orthorhombic La2Sb in Pnma, (001) slab, t_film = 15.7 Å | HSE06 hybrid DFT | computed band gap: 0.00 eV [lab value: bulk La2Sb (I4/mmm): band gap 0 eV (a metal, no gap)]
Ni5PtAl2 in I4/mmm | r2SCAN meta-GGA | bulk modulus: 208 GPa
tetragonal Ni4NbTi3 in I4mm | r2SCAN meta-GGA | volume: 13.6 Å³/atom
tetragonal VLi2GeO5 in P4/nmm | GGA-PBEsol | largest spin moment on one atom: 0.734 μB
rhombohedral In4ScY2La in R-3m | PET-OMAD-S (machine-learned potential) | shear modulus (Hill average): 13.12 GPa | Young's modulus (Hill average): 36.62 GPa | elastic constant C11: 99.49 GPa | elastic constant C12: 46.17 GPa | elastic constant C13: 32.87 GPa | elastic constant C33: 106.3 GPa
ε-iron monosilicide, As_{Si}, 1/16 substitution | GGA-PBEsol | lattice constant a: 4.435 Å | mean distance from the doped site to its 13 nearest neighbours: 2.575 Å | change in volume per atom: 0.841 %
tetragonal CuCoTi6 in I4/mmm, (100) slab, t_film = 6.3 Å | r2SCAN meta-GGA | surface energy: 1.95 J/m2
Y4Zn2Ge2AsN7 in Pm, far pair | GGA-PBEsol | interaction energy of the pair (negative for attraction): 1.136 eV
Mn3CoFe6Ni6 in I4mm | MEAM (force field) | bulk modulus: 174 GPa
Mg2Ru2Sn in P4/mbm, (100) surface, 6.6 Å film | r2SCAN meta-GGA | work function: 3.89 eV
Ta5Mo3 in C2/m | r²SCAN+SOC (remark: doubtful: it includes the strain energy of another functional's geometry) | formation energy: -0.16 eV/atom
trigonal Mo4W2Nb3 in P-3m1, (10-10) slab, t_film = 3.9 Å | r2SCAN meta-GGA | mean distance to the nearest neighbour: 2.497 Å | distance between the film's outermost nuclei: 2.441 Å | shortest distance between two atoms: 2.302 Å
triclinic Cu3Na2Ge4O12 in P-1 | r2SCAN meta-GGA (remark: not the ground state; doubtful: this method may have relaxed the cell to another structure than the given one) | lattice constant a: 5.458 Å | lattice constant b: 6.469 Å | lattice constant c: 7.561 Å
trigonal TlNO2 (thallium nitrite) in P3_121, (10-10) slab, t_film = 11.1 Å | HSE12s (remark: doubtful: it includes the strain energy of another functional's geometry) | surface energy: 0.06 J/m2
CaAu6Ge2 in P4/mmm | GGA-PBEsol | density of states within about 0.4 eV of the Fermi level: 0.312 states/eV per atom
W2S3Se in Cm, sheet, 2 layers | rev-vdW-DF2 | hole mass (harmonic mean over directions): 1.202 m_e